compound & symmetry & system & functional & remark & result & experiment \\
\hline
Hf3ZrN4 & P-6m2 & - & r2SCAN & - & elastic constant C33 567.0 GPa; elastic constant C44 127.9 GPa; Poisson's ratio (Hill average) 0.243; longitudinal speed of sound in a polycrystal 6.412 km/s; transverse speed of sound in a polycrystal 3.734 km/s; elastic Debye temperature 542.9 K & - \\
zinc-blende BeSe & F-43m & at 20 GPa & GW (G0W0 from PBE) & - & computed smallest direct gap 6.428 eV & BeSe (zincblende, F-43m) at ambient pressure: smallest direct gap 5.5 eV (direct gap at zone centre) \\
In2PAs & P-4m2 & - & PBEsol & without LO-TO splitting & highest zone-center phonon 296 cm-1 & - \\
spinel CdAl2O4 & - & - & HSE06@PBE & - & computed band gap 4.40 eV & - \\